First-principles data

r²SCAN predicts that Heusler FeCo2Ge in Fm-3m (-1% biaxial strain in the (110) plane) has a crystal density of 8.939 g/cc, an average nearest-neighbour interatomic distance of 2.444 angstrom, a shortest bond length from Fe to its first coordination sphere of 2.445 angstrom, a longest Fe–neighbour distance in the first coordination sphere of 2.473 angstrom and an ε⊥ (normal to the (110) plane) of 0.728 %. HSE06 gives CaPbSn2Te4 (calcium lead tin telluride) in Cmmm a crystal density of 6.258 g/cc and an average nearest-neighbour interatomic distance of 3.192 angstrom. r²SCAN gives In5B2P5As2 in Imm2 a crystal density of 4.882 g/cc, an average nearest-neighbour interatomic distance of 2.380 angstrom, a lattice constant a of 3.864 angstrom, a cell length b of 3.884 angstrom, a unit cell dimension c of 40.80 angstrom and a ⟨d⟩ from the B site to its 4 NNs of 2.199 angstrom. PBEsol gives BaVMnP2 in F222 (remark: not the ground state) a crystal density of 5.464 g/cc, an average nearest-neighbour interatomic distance of 2.496 angstrom, a lattice constant a of 5.352 angstrom, a cell length b of 13.03 angstrom and a unit cell dimension c of 15.96 angstrom. r²SCAN predicts that YbBiO2 (ytterbium bismuth oxide) in R-3m has a crystal density of 10.10 g/cc, an average nearest-neighbour interatomic distance of 2.203 angstrom, a lattice constant a of 3.426 angstrom, a unit cell dimension c of 20.09 angstrom and a ⟨d⟩ from the Yb site to its 6 NNs of 2.302 angstrom. r²SCAN gives Ca2HfNbSe6 (calcium hafnium niobium selenide) in P4/mmm a crystal density of 5.147 g/cc, an average nearest-neighbour interatomic distance of 2.750 angstrom, a lattice constant a of 5.106 angstrom, a unit cell dimension c of 10.21 angstrom and a ⟨d⟩ from the Ca site to its 12 NNs of 3.611 angstrom. PBEsol predicts that lithium orthoniobate in I-42m has a crystal density of 3.261 g/cc, an average nearest-neighbour interatomic distance of 1.899 angstrom, a lattice constant a of 4.507 angstrom, a unit cell dimension c of 8.910 angstrom and a ⟨d⟩ from the Nb site to its 4 NNs of 1.853 angstrom. HSE06 predicts that AcCd2BiO6 in R3 (R3 order with 50% unlike pairs) has a crystal density of 8.624 g/cc, an average nearest-neighbour interatomic distance of 2.166 angstrom, a lattice constant a of 5.905 angstrom and a unit cell dimension c of 28.95 angstrom.